Calculated properties

Compound  Symmetry  Theory  Result
orthorhombic BaNi2P2  Fddd, No. 70  r2SCAN meta-GGA  unsigned quadrupole coupling constant (QCC) of Ni 2.54 MHz; frequency of the uppermost Ni NQR line 1.29 MHz; main component Vzz of the EFG tensor at P 1.78 ×10²¹ V/m²; electric field gradient asymmetry η at the phosphorus nucleus 0.07
trigonal ordered Rb1.5Na0.5MnBr4  P-3m1, No. 164  r2SCAN+U+rVV10  unsigned quadrupole coupling constant (QCC) of Mn 26.7 MHz; frequency of the uppermost Mn NQR line 8.02 MHz
tetragonal CrCuGa2  P4/mmm, No. 123  r2SCAN meta-GGA  unsigned quadrupole coupling constant (QCC) of Cu 7.78 MHz; frequency of the uppermost Cu NQR line 4.17 MHz; main component Vzz of the EFG tensor at Ga 5.56 ×10²¹ V/m²; electric field gradient asymmetry η at the gallium nucleus 0.46; unsigned quadrupole coupling constant (QCC) of Ga 23.0 MHz; frequency of the uppermost Ga NQR line 11.9 MHz
beta-Cu2As2O7  -  r2SCAN+U  unsigned quadrupole coupling constant (QCC) of As 111 MHz; frequency of the uppermost As NQR line 56.1 MHz
monoclinic LiScSi2O6  C2/c, No. 15  r2SCAN meta-GGA  unsigned quadrupole coupling constant (QCC) of Sc 6.65 MHz; frequency of the uppermost Sc NQR line 1.34 MHz; main component Vzz of the EFG tensor at Si -2.42 ×10²¹ V/m²; electric field gradient asymmetry η at the silicon nucleus 0.45
rhombohedral CsBiBe2Cl8  R-3, No. 148  r2SCAN+rVV10  unsigned quadrupole coupling constant (QCC) of Bi 4.12 MHz; frequency of the uppermost Bi NQR line 0.687 MHz; main component Vzz of the EFG tensor at Be -0.40 ×10²¹ V/m²; electric field gradient asymmetry η at the beryllium nucleus 0.00; unsigned quadrupole coupling constant (QCC) of Be 0.506 MHz; frequency of the uppermost Be NQR line 0.253 MHz
triclinic ZnGa2Te3S  P1, No. 1  r2SCAN+rVV10  unsigned quadrupole coupling constant (QCC) of S 16.9 MHz; frequency of the uppermost S NQR line 8.80 MHz
trigonal CsMnPuCl6  P312, No. 149  r2SCAN+U  unsigned quadrupole coupling constant (QCC) of Mn 2.43 MHz; frequency of the uppermost Mn NQR line 0.672 MHz; main component Vzz of the EFG tensor at Cl -4.83 ×10²¹ V/m²; electric field gradient asymmetry η at the chlorine nucleus 0.55; unsigned quadrupole coupling constant (QCC) of Cl 9.53 MHz; frequency of the uppermost Cl NQR line 5.00 MHz